compound	symmetry	functional	remark	ΔE_f [eV atom⁻¹]
Pb4GeS5	I4, #79	DFT-PBEsol	-	-0.49
Rh2Al2Sn	P-3m1, #164	hybrid DFT (HSE06)	-	-0.83
Sc2PtAl4Si2	I4/mmm, #139	SevenNet-0 (machine-learned potential)	-	-0.72
GeF2O3S2	P3_121, #152	rev-vdW-DF2	-	-1.24
TiMo2Ni	R-3m, #166	r²SCAN+rVV10	-	0.28
CsZnP	P-6m2	hybrid DFT (HSE06)	-	-0.46
NbVSe4	Pm	HSE06+D3(BJ)	-	-0.93
ZrBi	P213	hybrid DFT (HSE06)	-	-0.52
Sc3Ti5N8	R-3m, #166	DFT-PBEsol	-	-2.01
La2GaTe	R-3m	PET-MAD-S 1.6 (machine-learned potential)	-	-1.16
BAl3PSb3	R3m, #160	hybrid DFT (HSE06)	doubtful: it includes the strain energy of another functional's geometry	0.14
AuZn2Ga	P4/mmm	DFT-PBEsol	-	-0.12